Simulation summary

Compound & Case & Theory & Remark & Result \\
\hline
the reaction Mo(NH2)Br3* → Mo(NH2)Br2* + Br* on Mo/N-terminated β-Mo2N(001) & - & harmonic transition-state theory on optB88-vdW//rev-vdW-DF2 & the same calculation in rev-vdW-DF2 missed its lab check on barriers & log₁₀ of the forward rate constant kf (s⁻¹) at 200 °C 9.1; log₁₀ of the forward rate constant kf (s⁻¹) at 300 °C 9.8; log₁₀ of the forward rate constant kf (s⁻¹) at 400 °C 10.3; log10 of the site-normalized backward rate constant in s⁻¹ at unit coverages, 300 °C 8.9 \\
reaction I2* → 2 I* on Al-terminated γ-TiAl(110) & - & harmonic transition-state theory on optB88-vdW//rev-vdW-DF2 & the same calculation in rev-vdW-DF2 missed its lab check on barriers; the saddle is mainly another motion than the bond's breaking & log₁₀ of the forward rate constant kf (s⁻¹) at 200 °C 10.8; log₁₀ of the forward rate constant kf (s⁻¹) at 300 °C 11.0; log₁₀ of the forward rate constant kf (s⁻¹) at 400 °C 11.2; log10 of the site-normalized backward rate constant in s⁻¹ at unit coverages, 300 °C -3.6; log10 of the probability of reaction per surface impingement from the gas at 300 °C 0.0 \\
AlHF₂* → AlF₂* + H* on the Al-terminated Al₃Ta(110) surface & - & harmonic transition-state theory on rev-vdW-DF2 & this method missed its lab check on barriers & log₁₀ of the forward rate constant kf (s⁻¹) at 200 °C 5.9; log₁₀ of the forward rate constant kf (s⁻¹) at 300 °C 7.3; log₁₀ of the forward rate constant kf (s⁻¹) at 400 °C 8.3; log10 of the probability of reaction per surface impingement from the gas at 300 °C 0.0 \\
CH₃CH* → CH₃C* + H* on the Si-terminated tetragonal MoSi₂(112) surface & - & harmonic transition-state theory on r2SCAN+rVV10//rev-vdW-DF2 & the same calculation in rev-vdW-DF2 missed its lab check on barriers & log₁₀ of the forward rate constant kf (s⁻¹) at 200 °C 5.2; log₁₀ of the forward rate constant kf (s⁻¹) at 300 °C 6.6; log₁₀ of the forward rate constant kf (s⁻¹) at 400 °C 7.6; log10 of the site-normalized backward rate constant in s⁻¹ at unit coverages, 300 °C 2.8 \\
reaction of adsorbed WCl with adsorbed H to give adsorbed W and adsorbed HCl on the (110) surface of tungsten & - & harmonic transition-state theory on rev-vdW-DF2 & this method missed its lab check on barriers; only an estimate, as no saddle converged & log10 of the forward rate constant in s⁻¹ at 200 °C, per site at unit coverages -11.0; log10 of the forward rate constant in s⁻¹ at 300 °C, per site at unit coverages -6.4; log10 of the forward rate constant in s⁻¹ at 400 °C, per site at unit coverages -3.4; log10 of the site-normalized backward rate constant in s⁻¹ at unit coverages, 300 °C 13.1 \\
reaction dmbd* → CH3C(CH2)C(CH2)CH2* + H* on Ru(10-15) & dmbd: 2,3-dimethylbutadiene & harmonic transition-state theory on optB88-vdW//rev-vdW-DF2 & the same calculation in rev-vdW-DF2 missed its lab check on barriers & log₁₀ of the forward rate constant kf (s⁻¹) at 200 °C 7.1; log₁₀ of the forward rate constant kf (s⁻¹) at 300 °C 8.0; log₁₀ of the forward rate constant kf (s⁻¹) at 400 °C 8.7; log10 of the site-normalized backward rate constant in s⁻¹ at unit coverages, 300 °C 6.4; log10 of the probability of reaction per surface impingement from the gas at 300 °C 0.0 \\
reaction Al(CH3CH(CH2)CH3)(acac)* → Al(acac)* + CH3CH(CH2)CH3* on Al-terminated RuAl(100) & acac: acetylacetonate & harmonic transition-state theory on RPBE//rev-vdW-DF2 & - & log₁₀ of the forward rate constant kf (s⁻¹) at 200 °C 0.5; log₁₀ of the forward rate constant kf (s⁻¹) at 300 °C 2.6; log₁₀ of the forward rate constant kf (s⁻¹) at 400 °C 4.1; log10 of the site-normalized backward rate constant in s⁻¹ at unit coverages, 300 °C 7.6 \\
BH₂Cl* dissociation to BH₂* + Cl* at the (110) surface of molybdenum & - & harmonic transition-state theory on optB88-vdW//rev-vdW-DF2 & the same calculation in rev-vdW-DF2 missed its lab check on barriers; the saddle has no imaginary mode on a rigid slab & log₁₀ of the forward rate constant kf (s⁻¹) at 200 °C 11.6; log₁₀ of the forward rate constant kf (s⁻¹) at 300 °C 11.9; log₁₀ of the forward rate constant kf (s⁻¹) at 400 °C 12.1; log10 of the site-normalized backward rate constant in s⁻¹ at unit coverages, 300 °C 3.1; log10 of the probability of reaction per surface impingement from the gas at 300 °C 0.0 \\
SiHCl₂* dissociation to SiCl₂* + H* at the (211) surface of rhodium & - & harmonic transition-state theory on optB88-vdW//rev-vdW-DF2 & the same calculation in rev-vdW-DF2 missed its lab check on barriers; the saddle is mainly another motion than the bond's breaking & log₁₀ of the forward rate constant kf (s⁻¹) at 200 °C 9.6; log₁₀ of the forward rate constant kf (s⁻¹) at 300 °C 10.1; log₁₀ of the forward rate constant kf (s⁻¹) at 400 °C 10.5; log10 of the site-normalized backward rate constant in s⁻¹ at unit coverages, 300 °C 2.3 \\
cyclo[C(CH₂CH₃)(SiH₂)CHCHCHCH]* + * → cyclo[C(CH₂CH₃)(SiH)CHCHCHCH]* + H* on NiSi(111) (Ni/Si-terminated) & - & harmonic transition-state theory on RPBE//rev-vdW-DF2 & the surface itself rearranges; a lower path, on which other bonds change too, may exist; the barrier may be too low, as DFT didn't follow the whole path & log₁₀ of the forward rate constant kf (s⁻¹) at 200 °C 9.9; log₁₀ of the forward rate constant kf (s⁻¹) at 300 °C 10.5; log₁₀ of the forward rate constant kf (s⁻¹) at 400 °C 10.8; log10 of the site-normalized backward rate constant in s⁻¹ at unit coverages, 300 °C 1.7 \\
reaction Nb(N(CH3)2)2* → Nb(N(CH3)2)* + N(CH3)2* on Si-terminated NbSi2(10-12) & - & harmonic transition-state theory on rev-vdW-DF2 & this method missed its lab check on barriers & log₁₀ of the forward rate constant kf (s⁻¹) at 200 °C 8.5; log₁₀ of the forward rate constant kf (s⁻¹) at 300 °C 9.5; log₁₀ of the forward rate constant kf (s⁻¹) at 400 °C 10.2; log10 of the site-normalized backward rate constant in s⁻¹ at unit coverages, 300 °C 6.7 \\
Al(N(CH₃)₂)2(acac)* → Al(N(CH₃)₂)2* + acac* on the Al/Co-terminated CoAl(110) surface & acac: acetylacetonate & harmonic transition-state theory on rev-vdW-DF2 & this method missed its lab check on barriers & log₁₀ of the forward rate constant kf (s⁻¹) at 200 °C 6.2; log₁₀ of the forward rate constant kf (s⁻¹) at 300 °C 7.7; log₁₀ of the forward rate constant kf (s⁻¹) at 400 °C 8.7; log10 of the site-normalized backward rate constant in s⁻¹ at unit coverages, 300 °C 9.9; log10 of the probability of reaction per surface impingement from the gas at 300 °C 0.0 \\
CHNH(a) → CNH(a) + H(a) on the Si-terminated (111) face of TiSi₂, Strukturbericht C54 & - & harmonic transition-state theory on r2SCAN+rVV10//rev-vdW-DF2 & the same calculation in rev-vdW-DF2 missed its lab check on barriers & log₁₀ of the forward rate constant kf (s⁻¹) at 200 °C -2.2; log₁₀ of the forward rate constant kf (s⁻¹) at 300 °C 0.5; log₁₀ of the forward rate constant kf (s⁻¹) at 400 °C 2.4 \\
reaction Al(CH3)3* + CuCl* → Al(CH3)3Cl* + Cu* on Cu(111) & - & harmonic transition-state theory on optB88-vdW//rev-vdW-DF2 & the same calculation in rev-vdW-DF2 missed its lab check on barriers; the path may rise further; a lower minimum lies just before the saddle; only an estimate, as no saddle converged & log10 of the forward rate constant in s⁻¹ at 200 °C, per site at unit coverages 11.1; log10 of the forward rate constant in s⁻¹ at 300 °C, per site at unit coverages 11.5; log10 of the forward rate constant in s⁻¹ at 400 °C, per site at unit coverages 11.8 \\
decomposition of adsorbed CHCHCHC to adsorbed C₂H₂ and adsorbed CHC on Al/Rh-terminated RhAl(110) & - & harmonic transition-state theory on r2SCAN+rVV10//rev-vdW-DF2 & the same calculation in rev-vdW-DF2 missed its lab check on barriers; a much lower path may exist & log₁₀ of the forward rate constant kf (s⁻¹) at 200 °C -0.4; log₁₀ of the forward rate constant kf (s⁻¹) at 300 °C 1.9; log₁₀ of the forward rate constant kf (s⁻¹) at 400 °C 3.6; log10 of the site-normalized backward rate constant in s⁻¹ at unit coverages, 300 °C -1.2 \\
conversion of the SiI₂OC(CH₃)(CHC(CH₃)(O)) adsorbate to acetylacetonate and SiI₂ adspecies at the Ru/Si-terminated (110) surface of the CsCl-type phase of RuSi & acac: acetylacetonate & harmonic transition-state theory on RPBE//rev-vdW-DF2 & - & log₁₀ of the forward rate constant kf (s⁻¹) at 200 °C -0.3; log₁₀ of the forward rate constant kf (s⁻¹) at 300 °C 1.9; log₁₀ of the forward rate constant kf (s⁻¹) at 400 °C 3.5; log10 of the site-normalized backward rate constant in s⁻¹ at unit coverages, 300 °C 8.7 \\